According to M11, PtSrO3 (P63/mmc, No. 194) has a computed Eg^dir of 9.225 eV.